Computed values

a short-circuited Mo(110)/Hf0.5Zr0.5O2(001)/Mo(110) capacitor with a polar Pca2_1 film (8 cation planes thick, ordered alloy, at -2% biaxial strain, bcc Mo strained to fit the film, abrupt single-domain model, polarization counted from cubic fluorite, planes counted from the interface that the polarization points away from) was studied in r²SCAN+rVV10 (remark: not checked against measurements), where its electronic density of states D(EF) in cation layer 7 equals 0.0074 per eV per cation and its electronic density of states D(EF) in cation layer 8 equals 0.18 per eV per cation.
Within r²SCAN+rVV10, (Zn, Hf)-codoped AlN in the rocksalt structure (16.7% and 16.7% of cation sites, respectively) (fully relaxed Al32Zn8Hf8N48 supercell, one special quasi-random structure) is found to have an average effective coordination number of N of 5.7 and a mean bond length around N of 2.083 angstrom.
the reaction [SnF5(H2O)]⁻ + F⁻ ⇌ [SnF6]²⁻ + H2O in aqueous solution was studied in ωB97M-V/SMD//B3LYP-D4 with no outer waters (remark: this method missed its lab check; the method's mean absolute error on like measurements is 8.1 log units), where its base-10 logarithm of the binding constant K at 25 °C equals 17.6 and its standard Gibbs energy of reaction (ΔrG°) at 25 °C equals -100.3 kJ mol⁻¹.
gaseous Si(CF3)Cl3⁻ (doublet, anion of: trichloro(trifluoromethyl)silane) was studied in ωB97X-D3(BJ), where its lowest Hirshfeld atomic spin density among the Cl atoms equals 0.05 and its max. Hirshfeld spin on any one Cl atom equals 0.19.
the I_Nb defect 1.2 Å beneath the Si-terminated (10-12) surface of NbSi2 (I displaced from the lattice site after relaxation) was studied in r²SCAN+rVV10 on rescaled rev-vdW-DF2 geometries (remark: the same calculation in rev-vdW-DF2 missed its lab check on pure metals; a host atom moved far off its site; reference state: a host atom moved far off its site), where its impurity segregation energy, E(this site) − E(same site type 4.1 Å deep) equals -5.24 eV.
MoH* dissociation to Mo* and H* on the Mo(111) surface was studied in optB88-vdW//rev-vdW-DF2 (remark: the same calculation in rev-vdW-DF2 missed its lab check), where its activation barrier relative to the adsorbed reactant equals 0.24 eV.
The recoil ejection of NH from the surface of β-Si3N4(0001) with 6.0 OH and 6.0 NH per nm² (kick along the outward normal to the group NH as a whole, which has 2 N-Si bonds to the surface and whose N lies 1.35 Å below the highest atom, 1.50 nm² cell at 0 K, one trajectory after a recoil of 11.47 eV) was studied in r²SCAN molecular dynamics, where its change in NH height from 0 to 4.56 fs equals 0.54 angstrom, its change in NH height from 0 to 9.79 fs equals 1.06 angstrom, its change in NH height from 0 to 16.07 fs equals 1.56 angstrom, its change in NH height from 0 to 22.98 fs equals 2.01 angstrom, its change in NH height from 0 to 33.28 fs equals 2.53 angstrom and its change in NH height from 0 to 45.3 fs equals 3.02 angstrom.
Within transition-state theory on r²SCAN+rVV10, the reaction O-H* + Hf(OiPr)4 → O-Hf(OiPr)3* + iPrOH (Hf(OiPr)4 = tetraisopropoxohafnium) on a-SiO2 with a surface OH coverage of 4.1 per nm² (10 Pa gas pressure, 1.45 nm² cell) (remark: not checked against measurements; one patch of a glass that a learned potential made; the slab has a lower form) is found to have an Arrhenius activation energy for desorption of the gaseous product at 250 °C of 0.85 eV, a log10 of the pre-exponential of the product desorption step in s⁻¹ at 250 °C of 17.6 and a decadic logarithm of the rate constant for release of the gaseous product from the surface in s⁻¹ at 250 °C of 9.4.
The reaction Hf(NEtMe)4 → Hf(NEtMe)3* + NEtMe* (Hf(NEtMe)4 = tetrakis(ethylmethylamido)hafnium) at a full inhibitor layer of (dimethylamino)trimethylsilane (bound by SiMe3(NMe2) → SiC5H14N* + ½ H2; 1.9 per nm²) on clean (0001) facet of Ru (10 Pa gas pressure, 1.57 nm² cell) was studied in transition-state theory on rev-vdW-DF2//r²SCAN+rVV10 (remark: not checked against measurements; from a constrained structure, not a true saddle; the inhibitors move aside, over an unknown barrier; with estimated vibrations), where its log10 of the rate constant from the adsorbed state in s⁻¹ at 250 °C equals -13.9.
an Al dangling bond (backed by three N) near the interface of Si3N4 on the polar faces of Al0.25Ga0.75N (0.7 Å into the Al0.25Ga0.75N from interface 1, the metal face, (0001), of Al0.25Ga0.75N against Si3N4, total charge 0, reaction: Al-H + H′2 → Al-H′ + HH′) was studied in DFT (r2SCAN) (remark: one path at one site in one model; not checked against measurements), where its initial-state energy EIS referenced to the isolated neutral passivated dangling bond and H2(g) equals 0.79 eV and its final-state energy EFS measured from the neutral passivated site and gas-phase H2 at infinite separation equals 0.79 eV.
Within rev-vdW-DF2, an ordered monolayer of the carboxylic acid C19H38O2 (R-COOH → RCOO* + H*, R = octadecyl, H* on a surface anion) on bare monoclinic HfO2(001) (remark: this kind of calculation missed its lab check; at one density or more, includes a rearrangement of the surface) is found to have a surface coverage giving the lowest energy per molecule, out of 2.53 and 3.79 of 2.53 molecules/nm².
Within scalar-relativistic r²SCAN, an isolated neutral Na–Ba atom pair (different orbitals for different spins, lowest state found) is found to have a net number of unpaired electrons at 3.5 Å of 1.
Within r²SCAN+rVV10, AlMe2Cl adsorbed on Ge(100)-(2×1), with one SH and one H on each dimer, and every SH on the same side of the row (non-dissociative adsorption, θ = 0.78 nm⁻²) (remark: not checked against measurements) is found to have an adsorption energy relative to half a free dimethylaluminum chloride molecule, [AlMe2Cl]2 of -0.30 eV.
MoCl5 adsorbed on a full inhibitor layer of phenol (bound by phenol + OH* → C6H5O* + H2O; 3.6 per nm²), less one molecule per cell, on a-Al2O3 with a surface OH coverage of 7.2 per nm² (cell footprint 1.11 nm²) was studied in HSE06-D3(BJ)//r²SCAN+rVV10 (remark: not checked against measurements; one patch of a glass that a learned potential made; the slab has a lower form), where its adsorption energy for molecular (undissociated) adsorption, negative if favorable equals -1.50 eV.
An O atom (bonded to 1 Ga and 2 Zn at 1.80 to 1.97 Å) in InGaZnO4 (amorphous, low density, 4.75 g/cm³) (quenched, defect-free, sample ID 1) was studied in DFT (r2SCAN) (remark: such values missed their lab check; a learned potential made the glass), where its ¹⁷O quadrupolar coupling constant C_Q equals -5.26 MHz and its EFG tensor asymmetry equals 0.83.
Vacancy-mediated migration of Ag in ZrN (Fm-3m, #225) (Zr-site substitutional–vacancy pair, vacancy also on the Zr site) was studied in RPBE on r²SCAN geometries (remark: the same calculation in r2SCAN missed its lab check), where its activation energy for diffusion with a frozen-in vacancy concentration equals 3.09 eV.
the gas-phase dissociation ZnH(NEtMe)⁺ → Zn(NEtMe) + H⁺ was studied in ωB97M-V//ωB97X-D3(BJ) (remark: not checked against measurements), where its D(0 K) equals 9.55 eV.
The point defect La_Zr in HfZrO4 (Pc, #7) (polar orthorhombic phase, Hf and Zr in alternate (001) planes, charge +1, spin 1, about C1 symmetry, nucleus: Zr with 7 O at 2.02 to 2.28 Å, 6.76 Å from the atom with the most spin) was studied in DD-PBE0 on HSE06 geometries (remark: a lower, rearranged state exists; the defect's images may have set the spin's place; the isotropic part is numerically unsure by about 3 MHz; the isotropic part lacks core polarization), where its a_iso(⁹¹Zr) equals 7.43 MHz.
Within r²SCAN on HSE06 geometries, the point defect Fe_Si in sinoite (Si2N2O) (charge -2, spin 2, about C1 symmetry, nucleus: Si with 3 N at 1.64 to 1.75 Å and 1 O at 1.65 Å, 2.97 Å from the atom with the most spin) (remark: the isotropic part lacks core polarization) is found to have an isotropic part of the ²⁹Si hyperfine tensor of -0.61 MHz and a b(²⁹Si) (A∥ = a + 2b) of -0.46 MHz.
an isolated neutral Be–Bi atom pair (zero of energy at infinitely separated atoms, lowest electronic state obtained) was studied in scalar-relativistic MP2 (remark: not checked against measurements), where its pair interaction energy at an interatomic distance of 0.3 Å equals 2208.7 eV, its pair interaction energy at an interatomic distance of 0.35 Å equals 1516.2 eV, its pair interaction energy at an interatomic distance of 0.4 Å equals 1072.6 eV, its pair interaction energy at an interatomic distance of 0.45 Å equals 782.5 eV, its pair interaction energy at an interatomic distance of 0.5 Å equals 586.5 eV and its pair interaction energy at an interatomic distance of 0.6 Å equals 347.3 eV.
Within HSE06 on r²SCAN geometries, an O atom (bonded to 2 Ga and 1 Zn; 3.99 Å from the defect) at interstitial H (charge -1; as a hydroxyl; nearest metals Ga at 2.4 Å, Ga at 2.5 Å, Zn at 2.5 Å, Ga at 2.7 Å and Ga at 2.9 Å) in amorphous Ga-Zn oxide (Ga:Zn = 1:1) (remark: such values missed their lab check; a learned potential made the glass; metals trap two of the electrons, and in HSE06 such forms are almost never as stable as charge +1; includes a lasting rearrangement of the glass) is found to have a ¹⁷O quadrupolar coupling constant C_Q of 5.82 MHz.
Within rev-vdW-DF2, splitting of chemisorbed Ti(CH3)2 into adsorbed Ti(CH2)(CH3) and a hydrogen adatom on Si-terminated C54-type TiSi2(111) (remark: this method missed its lab check) is found to have an activation barrier relative to the adsorbed reactant of 0.91 eV.
A substrate-free layer, 1.11 nm thick, parallel to the (0001) plane of MoP (P-6m2, #187) (7 atomic planes, both outermost planes Mo, [11-20] transport at 300 K) was studied in PBEsol + non-self-consistent spin-orbit coupling on rescaled r²SCAN geometries (remark: not checked against measurements), where its ballistic conductance divided by width (Gb/W) equals 9.61 G₀/nm, its G_ballistic/A equals 0.674 ×10¹⁵ S/m², its specific ballistic conductance (G/A) divided by its bulk value equals 1.07 and its fraction of bulk conductivity at the same constant scattering time equals 0.536.
the gas-phase reaction V(NtBu)I3 → V(NtBu)I2 + I was studied in r²SCAN-D4//PBE0-D3(BJ), where its bond dissociation energy at 298 K (as an enthalpy) equals 234.8 kJ mol⁻¹.
Within transition-state theory with Eckart tunneling on PBE0-D3(BJ)//ωB97X-D3(BJ), the gas-phase reaction MoOF4 + cyclo[NHSiH2NHSiH2] → Mo(cyclo[NSiH2NHSiH2])(OH)F4 (second reactant: a molecular model of a silazane ring of two Si; surface modeled: silicon nitride) (remark: not checked against measurements; a structure keeps a stray imaginary mode) is found to have a common logarithm of the high-pressure limiting rate coefficient in cm³ molecule⁻¹ s⁻¹ at 100 °C of -32.5, a common logarithm of the high-pressure limiting rate coefficient in cm³ molecule⁻¹ s⁻¹ at 200 °C of -28.9, a common logarithm of the high-pressure limiting rate coefficient in cm³ molecule⁻¹ s⁻¹ at 300 °C of -26.5 and a common logarithm of the high-pressure limiting rate coefficient in cm³ molecule⁻¹ s⁻¹ at 400 °C of -24.7.
The etch step (*Ge)2(*SiH)GeF + HF(g) + H2O(g) → (*Ge)2GeF2 + *SiH2 + H2O(g) (HF breaking the Ge-Si dimer bond, with H2O as the proton's relay) on Si0.5Ge0.5(100) (2×1) reconstruction with one H on each atom of the dimers (simulation cell with a 1.22 nm² cross-section parallel to the surface) was studied in r²SCAN+rVV10 (remark: one random arrangement of the alloy), where its germanium-fluorine distance in the transition-state geometry, for the bond that forms equals 1.90 angstrom, its oxygen-hydrogen distance in the transition-state geometry, for the bond that forms equals 1.11 angstrom, its silicon-hydrogen distance in the transition-state geometry, for the bond that forms equals 2.24 angstrom, its F-H separation at the saddle point (bond broken in the reaction) equals 1.24 angstrom, its O-H separation at the saddle point (bond broken in the reaction) equals 1.01 angstrom and its Ge-Si separation at the saddle point (bond broken in the reaction) equals 3.26 angstrom.
Within r²SCAN+rVV10, a C atom (bonded to 3 H and Al) of intact adsorbed AlMe3 on NiSi(010) (clean surface, Pnma indexing, b = shortest axis) (adsorbate coverage of 0.89 per nm²) (remark: the thin slab distorts; the surface is metastable, as it has a lower form; at best metastable, as a reacted form is lower) is found to have a length of the shortest carbon–hydrogen bond of 1.09 angstrom, a length of the longest carbon–hydrogen bond of 1.10 angstrom, an interatomic distance between bonded C and Al atoms of 1.95 angstrom and a Δz above the uppermost heavy atom of the adsorbate-free surface of 3.5 angstrom.
solid Ga2(C4H10N2O2)(iPr)4 (C4H10N2O2 has SMILES CN([O-])CCN(C)[O-]) (molecular crystal, space group P-1, Z = 2 in the primitive cell) was studied in r²SCAN+rVV10//rev-vdW-DF2 (remark: the same calculation in rev-vdW-DF2 missed its lab check on differences between like compounds), where its energy of sublimation in the static-lattice approximation equals 139.2 kJ mol⁻¹ and its enthalpy of sublimation at 298 K, estimated as the static sublimation energy minus 2RT equals 134.3 kJ mol⁻¹.
two-step thermal ALD of Rh on Rh(211), with a (cyclopentadienyl)dicarbonylrhodium dose followed by a N2H4 dose (doses: 10 Pa for 2 s then 100 Pa for 10 s, with 5 s purges) was studied in a mean-field microkinetic model on r²SCAN+rVV10//rev-vdW-DF2 (worse than guessing on published processes) (remark: this model missed its lab check; every site acts as a step edge in the model; the precursor already loosens a ligand as it lands; the model has no sink for the precursor's carbon, so any that stays limits growth; the slab's lower magnetic state isn't used; self-limited growth), where its net growth per cycle of rhodium at a deposition temperature of 400 °C equals 2.9 atoms/nm².
an intermediate species in the vapor-phase ligand exchange of MoBr4 with AlCl3 producing MoBr3Cl and AlBrCl2 (triplet PES, product bonds already made and reactant bonds still in place) was studied in r²SCAN-D4//ωB97X-D3(BJ) (remark: not checked against measurements), where its H − H(separated reactants) at 298 K equals -67.8 kJ mol⁻¹.
Within DFT (r2SCAN), the point defect C_O in beta-Ga2O3 (at the O site with 3 Ga neighbors (average distance 1.87 Å), spin moment 1 μB in the +5 charge state and 0 μB in the +4 charge state) (remark: it has rearranged away from the named sites; the same atoms are lower as another defect; an unsure charge correction; one charge would lose its carrier to a band; this method missed its lab check) is found to have a (4+/5+) level relative to the valence band maximum of -0.30 eV and a (4+/5+) level's depth below the conduction band minimum of 3.32 eV.
the gas-phase reaction TiCl3(OtBu) → TiCl3 + OtBu was studied in r²SCAN-D4//PBE0-D3(BJ) (remark: not checked against measurements), where its bond dissociation energy at 298 K (as an enthalpy) equals 419.0 kJ mol⁻¹.